Crystal & Space group & System & Theory & Remark & Smallest-magnitude principal value of the ¹¹⁹Sn hyperfine tensor [MHz] & Intermediate-magnitude principal value of the ¹¹⁹Sn hyperfine tensor [MHz] & A(¹¹⁹Sn) principal value (largest in magnitude) [MHz] \\
\hline
rutile tin(IV) oxide & P42/mnm & Sn-site Zn complexed with O-site N (ZnSn–NO), charge +2, spin 1/2, about C1 symmetry, nucleus: Sn with 6 O at 2.03 to 2.30 Å, 3.34 Å from the atom with the most spin & DFT-HSE06 & the isotropic part lacks core polarization & -41.9 & -42.4 & -50.3 \\